First-principles data

crystal  symmetry  case  functional  remark  result  experiment
Au2CuIn3Sn6  P3m1, no. 156  -  PET-OMat-S (machine-learned potential)  -  G_VRH 10.28 GPa; isotropic Young's modulus in the Voigt–Reuss–Hill (VRH) scheme 28.79 GPa; elastic constant C11 58.40 GPa; elastic constant C12 43.41 GPa; elastic constant C13 41.45 GPa; elastic constant C33 62.67 GPa  -
HfWNb2O8  Pmmm  -  MACE-MPA-0 (machine-learned potential)  doubtful: it relaxed to a cell whose proportions differ from the given one's by over 8%  G_VRH 59.75 GPa; isotropic Young's modulus in the Voigt–Reuss–Hill (VRH) scheme 162.3 GPa  -
GaN  -  -  r²SCAN  -  G_VRH 115.6 GPa; isotropic Young's modulus in the Voigt–Reuss–Hill (VRH) scheme 290.6 GPa; elastic constant C11 378.9 GPa; elastic constant C12 142.6 GPa; elastic constant C13 92.91 GPa  shear modulus 120 GPa (isotropic average), Young's modulus 308 GPa (single crystal), C11 374 GPa (wurtzite), C12 141 GPa (wurtzite, 300 K), C13 106 GPa (wurtzite, single crystal, bulk)
CuYS2  I-42d, no. 122  -  GGA-PBE  -  G_VRH 8.59 GPa; isotropic Young's modulus in the Voigt–Reuss–Hill (VRH) scheme 24.60 GPa; elastic constant C11 64.54 GPa; elastic constant C12 52.98 GPa; elastic constant C13 58.13 GPa  -
Hf2ZrC2N  P3m1  -  PET-OMat-S (machine-learned potential)  -  G_VRH 167.6 GPa; isotropic Young's modulus in the Voigt–Reuss–Hill (VRH) scheme 406.7 GPa; elastic constant C11 459.9 GPa; elastic constant C12 123.4 GPa; elastic constant C13 129.7 GPa; elastic constant C33 442.8 GPa  -
MoAs  I41md, no. 109  same cell size and shape as NbAs  MACE-MPA-0 (machine-learned potential)  -  G_VRH 58.38 GPa; isotropic Young's modulus in the Voigt–Reuss–Hill (VRH) scheme 141.0 GPa; elastic constant C11 161.1 GPa; elastic constant C12 68.43 GPa; elastic constant C13 34.52 GPa; elastic constant C33 135.5 GPa  -
ScIn2GaO6  R3  -  SevenNet-l3i5+D3(BJ) (machine-learned potential)  -  G_VRH 67.18 GPa; isotropic Young's modulus in the Voigt–Reuss–Hill (VRH) scheme 178.2 GPa; elastic constant C11 288.4 GPa; elastic constant C12 149.9 GPa; elastic constant C13 114.6 GPa; elastic constant C33 228.7 GPa  -
Cd5HgSe2Te4  P3m1  -  Stillinger-Weber (force field)  -  G_VRH 21.56 GPa; isotropic Young's modulus in the Voigt–Reuss–Hill (VRH) scheme 55.92 GPa; elastic constant C11 76.08 GPa; elastic constant C12 32.39 GPa; elastic constant C13 28.96 GPa; elastic constant C33 80.28 GPa  -
CsSnBr3  Pm-3m  on the lattice of CsSnI3  LDA  -  G_VRH 7.01 GPa; isotropic Young's modulus in the Voigt–Reuss–Hill (VRH) scheme 17.67 GPa; elastic constant C11 30.79 GPa; elastic constant C12 3.05 GPa; elastic constant C44 4.27 GPa  -
NaAs  P4/mmm, no. 123  -  PET-OMat-S (machine-learned potential)  -  G_VRH 28.30 GPa; isotropic Young's modulus in the Voigt–Reuss–Hill (VRH) scheme 70.42 GPa; energy relative to the P212121 phase 119.0 meV per atom; VRH Poisson's ratio 0.244; longitudinal acoustic velocity (polycrystalline average) 4.598 km s⁻¹; vt (polycrystal) 2.674 km s⁻¹  -
ScPb2SbO6  P4/mmm, no. 123  -  MACE-MPA-0 (machine-learned potential)  -  G_VRH 79.20 GPa; isotropic Young's modulus in the Voigt–Reuss–Hill (VRH) scheme 200.4 GPa; elastic constant C11 242.4 GPa; elastic constant C12 97.73 GPa; elastic constant C13 86.62 GPa; elastic constant C33 253.8 GPa  -
Ga4PAsSb2  P3m1, no. 156  same cell size and shape as In4PAsSb2  PET-MAD-S 1.6 (machine-learned potential)  -  G_VRH 26.57 GPa; isotropic Young's modulus in the Voigt–Reuss–Hill (VRH) scheme 57.57 GPa; elastic constant C11 60.32 GPa; elastic constant C12 8.72 GPa; elastic constant C13 0.99 GPa; elastic constant C33 65.35 GPa  -
YScN2  Cm, no. 8  -  PET-MAD-S 1.6 (machine-learned potential)  -  G_VRH 132.4 GPa; isotropic Young's modulus in the Voigt–Reuss–Hill (VRH) scheme 311.8 GPa; highest zone-center phonon frequency of the computed cell 621.8 1/cm; total-energy difference E − E(ordered C2/m) -10.62 meV per atom; VRH Poisson's ratio 0.177; longitudinal acoustic velocity (polycrystalline average) 8.088 km s⁻¹  -
YGaN2  P3m1, no. 156  -  GGA-PBE  -  G_VRH 38.23 GPa; isotropic Young's modulus in the Voigt–Reuss–Hill (VRH) scheme 103.6 GPa; elastic constant C11 176.2 GPa; elastic constant C12 83.95 GPa; elastic constant C13 95.00 GPa  -
Pd  Fm-3m  -  GFN1-xTB (tight binding)  -  G_VRH 8.16 GPa; isotropic Young's modulus in the Voigt–Reuss–Hill (VRH) scheme 24.04 GPa; elastic constant C11 151.7 GPa; elastic constant C12 149.2 GPa; elastic constant C44 21.65 GPa; VRH Poisson's ratio 0.473  shear modulus 44 GPa (fcc), Young's modulus 124 GPa (fcc), C11 234.1 GPa (0 K, adiabatic), C12 177.1 GPa (single crystal, 293 K, ultrasonic), C44 71.2 GPa (fcc, 0 K), Poisson's ratio 0.39 (296 K, annealed)
CoAg  P2/m, no. 10  -  EAM (force field)  -  G_VRH 49.46 GPa; isotropic Young's modulus in the Voigt–Reuss–Hill (VRH) scheme 133.9 GPa; VRH Poisson's ratio 0.354; longitudinal acoustic velocity (polycrystalline average) 4.750 km s⁻¹; vt (polycrystal) 2.259 km s⁻¹; Debye characteristic temperature from elastic data 311.8 K  -